First-principles data

With PBEsol on r2SCAN geometries, we obtain for dissolved Ge in TaSi2 (P6222) (rich limits set by the pure elements or spontaneous vacancies, ignoring other compounds) (remark: the same calculation in r2SCAN missed its lab check) an equilibrium activation energy Q for diffusion via Si vacancies in the Ta-rich limit, measured from its lowest-energy site of 2.13 eV and an activation energy for Si-vacancy-mediated diffusion at equilibrium under Si-rich conditions, referenced to the most stable site of 3.01 eV.
With optB86b-vdW on r2SCAN geometries, we obtain for Na solute in NiSi (Pnma) (chemical potentials bounded by the elemental phases or spontaneous vacancy formation, competing compounds not considered) (remark: the same calculation in r2SCAN missed its lab check) an equilibrium activation energy Q for diffusion via Si vacancies in the Ni-rich limit, measured from its lowest-energy site of 2.18 eV and an activation energy for Si-vacancy-mediated diffusion at equilibrium under Si-rich conditions, referenced to the most stable site of 3.17 eV.